First-principles data

Formula  Space group  System  Method  Remark  Result
CeSbTe  P4/nmm  (101) surface, 7.8 Å film  PBEsol+SOC  -  electron work function 4.42 eV
ScIn$_{3}$GaN$_{5}$  R3m  neutral N monovacancy (V$_{N}$) (next to 3 In and 1 Sc), 30-atom simulation cell  HSE06  -  calculated widest DOS gap near the Fermi level E$_{F}$ 1.558 eV; calculated gap between the highest occupied and lowest unoccupied levels 0.000 eV; maximum site-projected spin moment 0.078 μB
Sn$_{6}$Si$_{3}$Ge  Imm2  -  r2SCAN  -  B$_{0}$ 56 GPa
Nb$_{4}$AlB (101) surface  P4/mcc  3.9 Å thick film  HSE06  doubtful: it includes the strain energy of another functional's geometry  E$_{surf}$ 2.57 J/m²
Ga6Al4P8SbAs  Pm  -  GFN1-xTB (tight binding)  -  longitudinal wave speed c$_{L}$ in a polycrystal 5.644 km s⁻¹; transverse wave speed c$_{T}$ in a polycrystalline solid 3.103 km s⁻¹; Debye temperature from elastic constants 363.6 K
InGaAsSb  P-4m2  -  HSE06  -  calculated widest DOS gap near the Fermi level E$_{F}$ 0.360 eV; calculated gap between the highest occupied and lowest unoccupied levels 0.360 eV
Sc$_{2}$In$_{3}$Ga$_{3}$N$_{8}$  Cm  neutral In monovacancy (V$_{In}$) (site 2 of 3), 32-atom cell, μ$_{i}$ = μ$_{i}$(pure element)  r2SCAN  -  formation enthalpy 6.03 eV
Cr$_{3}$CoTe$_{4}$Br$_{4}$  P1  -  HSE06  doubtful: it includes the strain energy of another functional's geometry  enthalpy of mixing ΔH$_{mix}$ from the C2/m end members CoTeBr and CrTeBr 0.865 meV atom⁻¹
NiCo$_{2}$Se$_{4}$  C2/m  -  PBEsol  -  a-axis length 11.72 Å; length of lattice vector b 3.549 Å; lattice parameter c 6.061 Å; D$_{calc}$ 7.469 g/cm^3; mean distance to the closest neighbouring atom 2.352 Å; lattice angle β of the conventional cell 119.7 °
Al$_{8}$PAs$_{5}$Sb$_{2}$  Cm  neutral Al monovacancy (V$_{Al}$) (site 5 of 8), 32-atom simulation cell  AM05  -  calculated widest DOS gap near the Fermi level E$_{F}$ 0.229 eV; calculated gap between the highest occupied and lowest unoccupied levels 0.000 eV
antifluorite Mg2Ge  Fm-3m  (111) surface, 7.4 Å film  PET-OMat-S (machine-learned potential)  -  E$_{surf}$ 0.57 J/m²
RbNbAsO5Cl  P4/nmm  neutral Cl vacancy, 36-atom cell  r2SCAN  -  total spin magnetic moment of the cell 1 μB
Ti$_{3}$IrCo$_{2}$ (10-10) surface  P-3m1  7.3 Å thick film  SevenNet-0 (machine-learned potential)  -  E$_{surf}$ 1.63 J/m²
Mo2PtC  P-3m1  (10-10) surface, 5.0 Å film  LDA  -  electron work function 4.64 eV
AgBiSb$_{2}$Te$_{4}$  I4/mmm  -  MACE-MPA-0 (machine-learned potential)  doubtful: the cell and its end members may not have kept one structure  enthalpy of mixing ΔH$_{mix}$ from the I4/mmm end members AgSb$_{3}$Te$_{4}$ and AgBi$_{3}$Te$_{4}$ -0.341 meV atom⁻¹
K$_{3}$NbSe$_{2}$Te$_{2}$  Fmm2  As replacing Te (As$_{Te}$), 1 out of 8  DSH  -  calculated gap between the highest occupied and lowest unoccupied levels 1.602 eV; total spin magnetic moment of the cell 1 μB; maximum site-projected spin moment 0.371 μB
Hf$_{2}$Zr$_{2}$N$_{3}$ (001) surface  C2/m  10.8 Å thick film  r2SCAN  -  E$_{surf}$ 2.05 J/m²
AgInHfS$_{4}$  Imma  neutral Ag-on-Hf antisite defect (Ag$_{Hf}$), 56-atom simulation cell  MS-B86bl  -  total spin magnetic moment of the cell 1 μB; maximum site-projected spin moment 0.152 μB
RuCo$_{2}$Ni$_{2}$Al$_{5}$ (11-20) surface  Cm  6.1 Å thick film  HSE06  -  electron work function 4.79 eV
Pd$_{3}$Sb$_{2}$S$_{2}$  I2$_{1}$3  neutral Pd-on-Sb antisite defect (Pd$_{Sb}$), 28-atom simulation cell  PBEsol  doubtful: this method may have relaxed the cell to another structure than the given one  near-Fermi-level density of states (DOS, window half-width ≈ 0.4 eV) 0.351 states/eV per atom
Cu3Au-type MnPt$_{3}$  -  Fe replacing Mn (Fe$_{Mn}$), 1 out of 8  PBEsol  -  spin polarization near the Fermi level 26.43 %; total spin magnetic moment of the cell 33.92 μB; maximum site-projected spin moment 3.807 μB
KB$_{2}$TaO$_{6}$  Pmn2$_{1}$  neutral B monovacancy (V$_{B}$), 40-atom cell, μ$_{i}$ = μ$_{i}$(pure element)  r2SCAN  -  formation enthalpy 9.32 eV
perovskite YVO$_{3}$  Pnma  Se replacing O (Se$_{O}$) (5-fold site), 1 out of 24  r2SCAN  -  total spin magnetic moment of the cell 16 μB; maximum site-projected spin moment 1.635 μB
CsRbAuP (010) surface  Ama2  15.2 Å thick film  PBEsol  -  electron work function 2.01 eV
Ta$_{4}$AlC$_{3}$ MAX phase  -  -  HISS  -  near-Fermi-level density of states (DOS, window half-width ≈ 0.4 eV) 0.268 states/eV per atom
Cs2RbI3  Immm  (100) surface, 5.3 Å film  r2SCAN  -  E$_{surf}$ 0.15 J/m²
Rb$_{5}$Cl$_{4}$I (100) surface  C2/m  20.5 Å thick film  r2SCAN  -  calculated smallest direct gap 3.924 eV
Re$_{3}$SnS$_{4}$Te$_{4}$  R3m  neutral Sn-on-Te antisite defect (Sn$_{Te}$) (next to 2 Re and 1 Sn), 24-atom simulation cell  HSE06  -  near-Fermi-level density of states (DOS, window half-width ≈ 0.4 eV) 0.305 states/eV per atom
V$_{9}$Cu (010) surface  Cmmm  7.9 Å thick film  HSE06  -  calculated bandgap energy 0.00 eV
Ti$_{2}$Ru$_{3}$Ga (110) surface  P4/mmm  8.6 Å thick film  HSE12s  doubtful: it includes the strain energy of another functional's geometry  E$_{surf}$ 2.77 J/m²
titanium aluminide (TiAl)  R-3m  (10-11) surface, 10.0 Å thick film  LDA  doubtful: it includes the strain energy of another functional's geometry  E$_{surf}$ 1.60 J/m²
V$_{3}$Fe$_{4}$Ga  Pmmm  -  vdW-DF-cx  doubtful: it includes the strain energy of another functional's geometry  E$_{form}$ -0.17 eV per atom